DFT results

Eu3Ni2In7 (Cmmm) by PBE+U => V/N 25.9 Å3/atom
Si3CO8 (C2) by MACE-MPA-0 (machine-learned potential) => V/N 12.3 Å3/atom